DFT results

We ran r2SCAN on rhombohedral YPt2Pd3(0001) in R-3m (21.1 Å slab) and found that its electronic DOS in a window of about ±0.2 eV centered on the Fermi energy is 0.696 states/eV per atom.
We ran PBEsol on cubic AgAuPdSn(110) in F-43m (13.8 Å slab) and found that its electronic DOS in a window of about ±0.2 eV centered on the Fermi energy is 0.353 states/eV per atom.
When a thin film exposing the (001) face of WAl (approx. thickness: 12 Å, orientation: {100} (parent cubic basis), substitution: Pt for outermost Al) is calculated with optB86b-vdW, the electronic DOS in a window of about ±0.2 eV centered on the Fermi energy is 0.687 states/eV per atom.
When a thin film exposing the (010) face of Hf2TiIrO8 (thickness ≈ 10 Å, indexed as {110} in the underlying tetragonal cell) is calculated with HSE06, the electronic DOS in a window of about ±0.2 eV centered on the Fermi energy is 0.134 states/eV per atom, the degree of spin polarisation around EF is -100 % and the highest spin magnetic moment among all atomic sites is 0.730 Bohr magnetons.
When orthorhombic Fe2CoNi3(100) in Cmmm (5.2 Å slab) is calculated with PBEsol (remark: doubtful), the electronic DOS in a window of about ±0.2 eV centered on the Fermi energy is 1.053 states/eV per atom and the degree of spin polarisation around EF is -63.36 %.
We ran HSE06 on hexagonal SrPdP in P63/mmc and found that its electronic DOS in a window of about ±0.2 eV centered on the Fermi energy is 0.262 states/eV per atom.
When TiVC in R3m is calculated with r2SCAN, the electronic DOS in a window of about ±0.2 eV centered on the Fermi energy is 0.833 states/eV per atom and the average vF is 2.824 10⁵ m/s.
We ran SG4 on orthorhombic Ti5Pd(100) in Cmmm (6.6 Å slab) and found that its electronic DOS in a window of about ±0.2 eV centered on the Fermi energy is 1.799 states/eV per atom.